Computed values

compound & space group & system & method & cell length a [angstrom] & unit cell dimension b [angstrom] & c-axis length [angstrom] & mean dopant–neighbour distance over the 4 closest atoms [angstrom] & volumetric strain based on volume per atom [%] \\
\hline
Al6 As1 P4 Sb1 & Cm & S dopant on a P site (site 2 of 4), 1 in 12 & GGA-PBEsol & 14.67 & 3.993 & 9.409 & 2.442 & -0.196 \\